First-principles data

Al3As2Sb in #44, +1.5% equibiaxial strain in (010)
functional: r²SCAN
energy difference ΔE with respect to the unstrained lattice: 4.973 meV per atom
average in-plane stress (tensile positive): 2.103 GPa

InNaSe2 in #164, -2% equibiaxial strain in (0001)
functional: PET-OMat-S (machine-learned potential)
energy difference ΔE with respect to the unstrained lattice: 6.072 meV per atom
average in-plane stress (tensile positive): -2.076 GPa

CdCuAgSiTe4 in #82, +1% equibiaxial strain in (110)
functional: GGA-PBEsol
energy difference ΔE with respect to the unstrained lattice: 1.506 meV per atom
average in-plane stress (tensile positive): 0.835 GPa

IGZO in #160, -2% equibiaxial strain in (0001)
functional: r²SCAN
energy difference ΔE with respect to the unstrained lattice: 9.331 meV per atom
average in-plane stress (tensile positive): -6.481 GPa